Simulation summary

Crystal  Case  Method  Lowest Γ-point phonon frequency excluding acoustic modes (imaginary reported as negative) [1/cm]
NaCl-type cadmium selenide  (001) in-plane biaxial strain of -1%  DFT-HSE06  65.89